| compound | space group | theory | result |
|---|---|---|---|
| Ag8SiTe6 | Pmn21, No. 31 | r²SCAN+rVV10 shifted to the HSE06 gap | long-wavelength limit of the optical refractive index n∞ 3.20; high-frequency dielectric constant 10.2; refractive index n (λ = 589 nm) 3.76; Δn (long-wavelength limit) 0.084; Δn(589 nm) 0.121; direct-transition absorption onset at α = 1 × 10⁴ cm⁻¹ 1.27 eV |
| NbCoNiPt | Pmmm, No. 47 | r2SCAN meta-GGA | density of states at the Fermi level 0.31 per eV per atom |